Calculations on a single Ir adatom on Ag(110) with RPBE (remark: the same calculation in r2SCAN+rVV10 missed its lab check on barriers; the adatom is metastable, as it's lower once it enters or rearranges the surface; functionals disagree on its spin) yield a hopping diffusion barrier along the second easiest direction of 1.696 eV and an adatom–substrate atom exchange barrier of 0.172 eV.